Computed values

YFe4Ge2 (yttrium iron germanide) (#136); r2SCAN; density ρ 7.14 g/cm3; energy above the convex hull of competing phases 69 meV atom⁻¹; cohesion energy 4.64 eV per atom; Fermi-level density of states 0.50 per eV per atom
CuScGaO4 (copper scandium gallium oxide) (#10); r2SCAN; density ρ 5.17 g/cm3; energy above the convex hull of competing phases 59 meV atom⁻¹; cohesion energy 5.45 eV per atom
Ti2Sb3S4 (#11); r2SCAN+D4; density ρ 4.65 g/cm3; energy above the convex hull of competing phases 36 meV atom⁻¹; Fermi-level density of states 0.26 per eV per atom
CsNaSn2O3 (R32); r2SCAN; density ρ 4.47 g/cm3; energy above the convex hull of competing phases 65 meV atom⁻¹; cohesion energy 3.93 eV per atom